Simulation summary

r2SCAN+rVV10 run on 2H-molybdenum ditelluride in No. 194, biaxial ε_∥ = -0.75%, (11-20) plane finished: hole conductivity effective mass (directional harmonic mean) = 1.345 m_e, strain energy = 0.834 meV/atom, half-trace of the in-plane stress tensor (compression negative) = -0.702 GPa
r²SCAN run on ordered Cu3VS2Te0.5Se1.5 in No. 8, under biaxial strain of +1% in the (001) plane, other dimensions fixed finished: hole conductivity effective mass (directional harmonic mean) = 0.586 m_e, strain energy = 0.994 meV/atom, half-trace of the in-plane stress tensor (compression negative) = 0.960 GPa